- beta-silicon nitride, P<sub>Si</sub>-P<sub>Si</sub> complex, net spin 1 μB at charge -1 and 0 μB at charge -2: DFT (r2SCAN) (remark: it has rearranged away from the named sites; one charge is never the lowest (negative U)) offset ΔQ of the potential energy curve minima for charge states -1 and -2 2.12 amu^½ Å, largest shift in atomic position between the relaxed -1 and -2 charge states 0.26 Å
- extra O atom at an interstitial site near the amorphous HfO<sub>2</sub>/amorphous In<sub>3</sub>GaZn<sub>2</sub>O<sub>8</sub> interface, 4.3 Å into the amorphous In3GaZn2O8 from interface 2, bonded to 2 In + 2 Zn at charge +2, bonded to 3 In + 1 Zn at charge -2: hybrid DFT (HSE06) (remark: one site in one model; a metastable level; the glass itself may hold the carrier; includes a wider rearrangement of the stack; not converged with the cell's size; this method missed its lab check; includes rebonding) total mass-weighted displacement, 0/-1 19.2 amu^½ Å
- gallium nitride, Sn<sub>Ga</sub>-H<sub>i</sub> complex, net spin 0 μB at charge +2 and 1 μB at charge +1, in a metastable form at charge +2: DD-r²SCAN (remark: one charge is never the lowest (negative U); the pair isn't bound at some charges) offset ΔQ of the potential energy curve minima for charge states +2 and +1 4.55 amu^½ Å, largest shift in atomic position between the relaxed +2 and +1 charge states 0.93 Å
- HfSiO4 [I41/amd], Ni on Hf's site, net spin 2 μB at charge -2 and 1 μB at charge -3: DD-r²SCAN offset ΔQ of the potential energy curve minima for charge states -2 and -3 2.90 amu^½ Å, largest shift in atomic position between the relaxed -2 and -3 charge states 0.31 Å
- near-interface O vacancy at the nitrided SiO<sub>2</sub>/Si(110) interface, 3.4 Å into the amorphous SiO2 from interface 1, at a site bonded to 2 Si: hybrid DFT (HSE06) (remark: one site in one model; a metastable level; this method missed its lab check) total mass-weighted displacement, +2/+1 3.8 amu^½ Å
- O vacancy near the o-HfO<sub>2</sub>(100)/a-Al<sub>2</sub>O<sub>3</sub> interface, 0.1 Å into the orthorhombic HfO2 from interface 2, at a site bonded to 1 Al + 2 Hf: hybrid DFT (HSE06) (remark: one site in one model; this method missed its lab check; includes rebonding) total mass-weighted displacement, +2/0 11.7 amu^½ Å
- monoclinic ZrO2 [P21/c], Be on Zr's site, net spin 0 μB at charge 0 and 1 μB at charge -1, in a metastable form at charge -1: DFT (r2SCAN) (remark: it has rearranged away from the named sites; the same atoms are lower as another defect; one charge is never the lowest (negative U)) offset ΔQ of the potential energy curve minima for charge states 0 and -1 6.52 amu^½ Å, largest shift in atomic position between the relaxed 0 and -1 charge states 1.02 Å
- anatase titanium dioxide, Co<sub>Ti</sub> defect, net spin 1 μB at charge 0 and 2 μB at charge -1, in a metastable form at charge -1: DFT (r2SCAN) (remark: the same atoms are lower as another defect; a lower electronic state was found) offset ΔQ of the potential energy curve minima for charge states 0 and -1 1.38 amu^½ Å, largest shift in atomic position between the relaxed 0 and -1 charge states 0.13 Å